Crystal	Symmetry	System	Theory	Remark	Result
yttrium arsenide YAs	-	(001)-cut slab, about 12 Å thick, with La for the outermost Y	GGA-PBE	-	mean distance to the nearest neighbour 2.910 Å; height between the outermost atoms 8.882 Å; distance from a replaced site to the nearest atom of the rest of the film 2.913 Å
intermetallic CuAuSn	-	(001)-cut slab, about 13 Å thick ({001} on the underlying tetragonal axes), with Sb for the outermost Sn	GGA-PBEsol	-	mean distance to the nearest neighbour 2.692 Å; height between the outermost atoms 10.63 Å; distance from a replaced site to the nearest atom of the rest of the film 2.909 Å
SrF2	-	(110) film, about 8 Å thick, with Pb for the outermost Sr	GGA-PBEsol	-	mean distance to the nearest neighbour 2.396 Å; height between the outermost atoms 5.953 Å; distance from a replaced site to the nearest atom of the rest of the film 2.404 Å
monoclinic CuF$_{2}$	P2$_{1}$/c	(001) surface plane, 4.7 Å film	GGA-PBE	-	mean distance to the nearest neighbour 1.877 Å; distance between the film's outermost nuclei 4.460 Å; shortest distance between two atoms 1.875 Å
K2ClBr	R-3m	(10-10) surface, 5.1 Å film	DFT-LDA	-	mean distance to the nearest neighbour 3.036 Å; distance between the film's outermost nuclei 3.531 Å; shortest distance between two atoms 2.980 Å
trigonal ordered InAs$_{0.5}$Sb$_{0.5}$	P3m1	(11$\bar{2}$0) surface plane, 8.9 Å film	GGA-PBEsol	-	mean distance to the nearest neighbour 2.660 Å; distance between the film's outermost nuclei 7.582 Å; shortest distance between two atoms 2.596 Å
rhombohedral GaAl$_{3}$As$_{3}$Bi	R3m	(11$\bar{2}$0) surface plane, 4.1 Å film	r²SCAN	-	mean distance to the nearest neighbour 2.433 Å; distance between the film's outermost nuclei 3.241 Å; shortest distance between two atoms 2.386 Å
tetragonal niobium sulfide NbS$_{2}$	P4$_{2}$/mnm	(001) surface plane, 9.9 Å film	GGA-PBEsol	-	mean distance to the nearest neighbour 2.361 Å; distance between the film's outermost nuclei 8.720 Å; shortest distance between two atoms 2.286 Å
trigonal SbTe	P$\bar{3}$m1	(10$\bar{1}$0) surface plane, 12.4 Å film	GGA-PBEsol	-	mean distance to the nearest neighbour 2.895 Å; distance between the film's outermost nuclei 11.99 Å; shortest distance between two atoms 2.697 Å
NiAs-type CrTe	P63/mmc	(10-10) surface, 10.5 Å film	GGA-PBEsol	-	mean distance to the nearest neighbour 2.748 Å; distance between the film's outermost nuclei 9.395 Å; shortest distance between two atoms 2.738 Å
GeCr2SiTe6	R3	sheet, 2 layers	PBE+D3(BJ)	-	mean distance to the nearest neighbour 2.556 Å; height between the outermost atoms 10.13 Å; mean spacing of the layers 6.683 Å
monoclinic ordered InSe$_{0.5}$S$_{0.5}$	Cm	two-dimensional crystal, 1 layer	PBE+D3(BJ)	-	mean distance to the nearest neighbour 2.579 Å; height between the outermost atoms 5.516 Å; lattice constant a 3.953 Å; lattice constant b 20.49 Å
CsCl-type FeCo	-	(110) surface plane, 10.0 Å film	GGA-PBE	-	mean distance to the nearest neighbour 2.432 Å; distance between the film's outermost nuclei 8.118 Å; shortest distance between two atoms 2.375 Å
hexagonal VNb$_{3}$C$_{2}$N$_{2}$	P$\bar{6}$m2	(11$\bar{2}$0) surface plane, 5.4 Å film	GGA-PBE	-	mean distance to the nearest neighbour 2.047 Å; distance between the film's outermost nuclei 4.043 Å; shortest distance between two atoms 2.028 Å
ordered Hf$_{0.5}$Zr$_{0.5}$O$_{2}$	-	(010)-cut slab, about 7 Å thick ({100} on the underlying tetragonal axes), with Se for the outermost O	GGA-PBEsol	-	mean distance to the nearest neighbour 2.226 Å; height between the outermost atoms 8.588 Å; distance from a replaced site to the nearest atom of the rest of the film 2.585 Å
Ga3NPAs	Cm	(010) surface, 3.7 Å film	GGA-PBEsol	-	mean distance to the nearest neighbour 2.021 Å; distance between the film's outermost nuclei 2.994 Å; shortest distance between two atoms 1.848 Å
cubic cesium sodium scandium iodide Cs$_{2}$NaScI$_{6}$	Fm$\bar{3}$m	(110) surface plane, 12.6 Å film	GGA-PBEsol	-	mean distance to the nearest neighbour 3.087 Å; distance between the film's outermost nuclei 12.28 Å; shortest distance between two atoms 2.762 Å
Bi2Br3Cl3	-	sheet	r²SCAN	-	mean distance to the nearest neighbour 2.781 Å; height between the outermost atoms 3.405 Å; lattice constant a 7.132 Å; lattice constant b 12.38 Å; mean distance from Br to its 2 nearest neighbours 2.878 Å; mean distance from Cl to its 2 nearest neighbours 2.741 Å
monoclinic WNbGe$_{2}$Si$_{2}$	C2/m	(100) surface plane, 4.1 Å film	r²SCAN	-	mean distance to the nearest neighbour 2.527 Å; distance between the film's outermost nuclei 3.066 Å; shortest distance between two atoms 2.502 Å
trigonal BAlN$_{2}$	P3m1	(11$\bar{2}$0) surface plane, 7.1 Å film	GGA-PBEsol	-	mean distance to the nearest neighbour 1.593 Å; distance between the film's outermost nuclei 6.006 Å; shortest distance between two atoms 1.437 Å
orthorhombic scandium selenide Sc$_{2}$Se$_{3}$	Pnma	(010) surface plane, 3.8 Å film	GGA-PBE	-	mean distance to the nearest neighbour 2.593 Å; distance between the film's outermost nuclei 3.056 Å; shortest distance between two atoms 2.568 Å
orthorhombic ordered W$_{0.5}$Mo$_{0.5}$Si$_{2}$	Cmmm	(010) surface plane, 11.8 Å film	GGA-PBE	-	mean distance to the nearest neighbour 2.566 Å; distance between the film's outermost nuclei 10.32 Å; shortest distance between two atoms 2.522 Å
InAs	Pa-3	(001) surface, 7.5 Å film	r²SCAN	doubtful: the cells may differ in a second way, such as a distortion that only some of them made, so their differences needn't come from the stated change	mean distance to the nearest neighbour 2.618 Å; distance between the film's outermost nuclei 6.782 Å; shortest distance between two atoms 2.605 Å
hexagonal lead sulfide PbS	P6$_{3}$mc	(11$\bar{2}$0) surface plane, 8.2 Å film	r²SCAN	-	mean distance to the nearest neighbour 2.680 Å; distance between the film's outermost nuclei 6.194 Å; shortest distance between two atoms 2.651 Å
rhombohedral CdPTe$_{3}$	R$\bar{3}$	two-dimensional crystal, 2 layers	rev-vdW-DF2	-	mean distance to the nearest neighbour 2.544 Å; height between the outermost atoms 10.69 Å; mean spacing of the layers 6.944 Å
trigonal nickel silicide NiSi$_{2}$	P$\bar{3}$m1	(0001) surface plane, 5.3 Å film	GGA-PBEsol	-	mean distance to the nearest neighbour 2.424 Å; distance between the film's outermost nuclei 3.556 Å; shortest distance between two atoms 2.424 Å
tetragonal ZrSiO$_{4}$	I$\bar{4}$m2	(100) surface plane, 7.5 Å film	GGA-PBE	-	mean distance to the nearest neighbour 1.810 Å; distance between the film's outermost nuclei 6.288 Å; shortest distance between two atoms 1.644 Å
β-brass (ZnCu)	-	(110) surface plane, 6.2 Å film	GGA-PBEsol	-	mean distance to the nearest neighbour 2.497 Å; distance between the film's outermost nuclei 4.305 Å; shortest distance between two atoms 2.474 Å
monoclinic CoIrGeSi	P2$_{1}$	(001) surface plane, 14.1 Å film	GGA-PBEsol	-	mean distance to the nearest neighbour 2.347 Å; distance between the film's outermost nuclei 13.57 Å; shortest distance between two atoms 2.231 Å
AlMoB MAB phase	Cmcm	(001) surface plane, 7.7 Å film	r²SCAN	-	mean distance to the nearest neighbour 2.147 Å; distance between the film's outermost nuclei 6.357 Å; shortest distance between two atoms 1.745 Å
DyLaCdZn	F-43m	(110) surface, 5.2 Å film	DFT-LDA	-	mean distance to the nearest neighbour 2.955 Å; distance between the film's outermost nuclei 2.983 Å; shortest distance between two atoms 2.888 Å
YTi2Ga4	I4/mmm	(101) surface, 12.5 Å film	DFT-LDA	-	mean distance to the nearest neighbour 2.619 Å; distance between the film's outermost nuclei 10.61 Å; shortest distance between two atoms 2.498 Å